formula & system & method & remark & ΔE of the lowest split CBM level (doped minus undoped) [eV] & spectral weight of the lowest level of the split conduction band edge [%] & shift with doping of the next-to-lowest level of the split conduction band minimum (CBM) [eV] & spectral weight of the first excited sublevel of the split conduction band minimum (CBM) [%] \\
\hline
BN in the cubic F-43m structure with 3.12% of the N atoms replaced by Se (2.7×10²¹ cm⁻³) & neutral dopants in a periodic supercell, undoped r2SCAN lattice parameters, without SOC & LAK on r²SCAN geometries & not checked against measurements & -0.575 & 32 & -0.121 & 66 \\
2H-stacked WSe₂ (P63/mmc) in which silicon substitutes for 2.08% of the selenium atoms (impurity density 6.7×10²⁰ cm⁻³) & bulk layered structure, periodically repeated neutral impurities, r2SCAN+rVV10 lattice of the pure host, spin-orbit coupling not included & TASK on r²SCAN+rVV10 geometries & not checked against measurements & -0.080 & 27 & 0.032 & 59 \\